Computed values

| Crystal | System | Theory | Remark | ΔE$_{rxn}$ (electronic) [eV] | Gibbs free energy of reaction at 200 °C and 1 bar partial pressure of each gas [eV] | Gibbs free energy of reaction at 300 °C and 1 bar partial pressure of each gas [eV] | Gibbs free energy of reaction at 400 °C and 1 bar partial pressure of each gas [eV] |
|---|---|---|---|---|---|---|---|
| reaction MoOF4(g) + 19/9 CH3CH(CH3)OH(g) → Mo(s) + 2 CH3C(CH3)O(g) + 1/3 CO2(g) + 4/9 H2O(g) + 4 HF(g) | - | rev-vdW-DF2 | this method missed its lab check, putting depositions too far uphill | 3.15 | 0.31 | -0.22 | -0.76 |
| the reaction Ru(acac)3(g) + 24 O3(g) → Ru(s) + 15 CO2(g) + 21/2 H2(g) + 24 O2(g) | acac: acetylacetonate | RPBE//rev-vdW-DF2 | this method missed its lab check, putting depositions too far uphill | -81.87 | -99.23 | -102.51 | -105.75 |